[ωB97X-D3(BJ)] the gas-phase protolysis Al(C2H5)2I + HI → Al(C2H5)I2 + C2H6: molar reaction entropy ΔrS at T = 298 K and p = 1 bar = 6.8 J/(mol K), zero-point energy correction to the reaction enthalpy = 15.1 kJ/mol
[PBE0-D3(BJ)//ωB97X-D3(BJ)] the gas-phase ligand exchange SiH2I2 + Al(N(CH3)2)3 → SiH2IN(CH3)2 + Al(N(CH3)2)2I (remark: not checked against measurements): H(products) − H(reactants) at 298 K = -64.5 kJ/mol
[r²SCAN] CoAl (Pm3̄m, no. 221), under [100] uniaxial tensile stress (remark: run without spin, though a magnetic state lies lower at the highest stress): transverse strain ε⊥ orthogonal to [010] and the load under an applied tensile strain of 1% = -0.3 %, transverse strain ε⊥ orthogonal to [010] and the load under an applied tensile strain of 2.5% = -0.7 %, transverse strain ε⊥ orthogonal to [010] and the load under an applied tensile strain of 5% = -1.4 %, transverse strain ε⊥ orthogonal to [010] and the load under an applied tensile strain of 7.5% = -2.2 %, transverse strain ε⊥ orthogonal to [010] and the load under an applied tensile strain of 10% = -2.9 %, transverse strain ε⊥ orthogonal to [010] and the load under an applied tensile strain of 12.5% = -3.5 %
[rev-vdW-DF2] H₂O₂(a) → OOH(a) + H(a) on the Co(0001) facet (remark: this method missed its lab check; only an estimate, as no saddle converged; a reactant or product has no intact minimum; further bonds break past the saddle): activation energy from the adsorbed reactant = 0.72 eV, energy of the activated complex relative to the reactant in the gas phase = 0.15 eV
[transition-state theory on r2SCAN+rVV10] non-crystalline Nb₂O₅, reaction Nb-O + NH3 → Nb-NH2 + H-O of one molecule with one Nb-O bond, one typical bond, r = 2 Å, θ(Nb–O–Nb) = 148°, nearest neighbors of attacked Nb: 6 O, of leaving O: 2 Nb (remark: not checked against measurements; a learned potential made the glass; other bonds change too; may be several orders of magnitude too high; the search is unsure in glasses with a metal; the attacked bond doesn't fully break; no tunnelling or back reaction): base-10 logarithm of the per-bond reaction rate in s⁻¹ under equilibrium with the gas phase (p = 1 bar, T = 25 °C) = -25.5
[HSE06-D3(BJ)//r2SCAN+rVV10] 2×1-reconstructed Ge(100) with OH and H sharing each dimer and no alternation of the OH side along the row, reaction O-H* + Zr(NMe2)4 → O-Zr(NMe2)3* + HNMe2 (first ligand exchange), A = 1.28 nm² per surface cell (remark: not checked against measurements): adsorption energy of the reactant before it reacts (negative values mean binding) = -1.36 eV, energy of the separated products relative to the separated reactants = -1.44 eV, energy of the separated products relative to the separated reactants, at the best site found = -1.63 eV, E(adsorbed products) − E(separated reactants), before desorption = -2.32 eV, E_des of the gaseous product = 0.88 eV
[TASK on r2SCAN geometries] heavily doped InP (F-43m) with 1.56% substitution of In by Hg ([Hg] = 3.1×10²⁰ cm⁻³), ordered neutral dopants, r2SCAN+rVV10 lattice parameters of the pristine host, spin-orbit coupling neglected (remark: not checked against measurements): valence band maximum relative to the Fermi level = 0.109 eV, distance of the Fermi level below the bottom of the conduction band = 1.852 eV
[DD-PBE0] O vacancy holding one H in amorphous Sn-Zn oxide (Sn:Zn = 2:1), site average (remark: a learned potential made the glass; not checked against measurements; some of its traps are shallow in r2SCAN, and may ionise in a larger cell; at some sites another trap is over 1 eV lower): (+1/-1) charge transition level below the CBM = -0.45 eV, E_CBM − ε(+1/-1), with any energy-lowering hop made in each charge state = -0.66 eV
[r2SCAN on HSE06 geometries] α-Al₂O₃, carbon–carbon defect pair (C(O)–C(O)), charge 0, spin 1, about C1 symmetry, nucleus: Al with 5 O at 1.86 to 2.06 Å, 3.28 Å from the atom with the most spin (remark: the isotropic part lacks core polarization): isotropic ²⁷Al HFCC = 31.9 MHz, ²⁷Al anisotropic hyperfine constant b (A∥ = a + 2b) = 4.06 MHz
[DD-PBE0 on HSE06 geometries] monoclinic HfO₂ (P2₁/c, no. 14), calcium–nitrogen defect pair (Ca(Hf)–N(O)), defect charge +1, spin quantum number 1, O lattice site coordinated to 3 Hf, ⟨d⟩ = 2.08 Å, point symmetry approx. C1 (remark: such values missed their lab check; not corrected for spin contamination): ZFS parameter D (spin-spin only) = 36902 MHz, magnitude of the zero-field splitting parameter E (spin-spin contribution only) = 172 MHz
[RPBE ΔSCF on r2SCAN+rVV10 geometries] bare (111)-oriented copper surface, C atom (bonded to 2 H, N and C) of intact adsorbed HNEtMe, adsorption density 1.14 nm⁻² (remark: not checked against measurements; the hole is probably overscreened in this small cell): core-level C 1s binding-energy shift (relative to C bonded to 2 H, N and C in gaseous HNEtMe, after adding the adsorbate-free surface's work function) = -0.70 eV
[r2SCAN+rVV10] Ta(111)/wz-Al₀.₈₆Sc₀.₁₄N(0001)/Ta(111) heterostructure under short-circuit conditions, 8 cation planes thick, ordered alloy with zigzag chains of the rarer cation, bcc Ta strained to fit the film, abrupt single-domain model, at the interface that the polarization points toward (remark: not checked against measurements; an electrode reconstructed): interfacial Sc–Ta contact density (Sc in the film, Ta in the electrode) = 11.5 per nm², shortest contact distance between film Sc and electrode Ta atoms = 3.42 Å, mean interfacial bond length between film Sc and electrode Ta = 3.63 Å